## Hf4CS5 [C2/m, No. 12]
r2SCAN meta-GGA results
unscreened Drude plasma frequency ħω_p: 3.31 eV
lowest unscreened intraband plasma energy over electric-field directions: 2.13 eV
lowest-energy plasmon: 1.33 eV
width of the transparent region above the plasmon frequency: 0.41 eV
percentage of solar radiation absorbed by an opaque slab: 62 %
visible transmittance T_vis at a film thickness of 10 nm: 34 %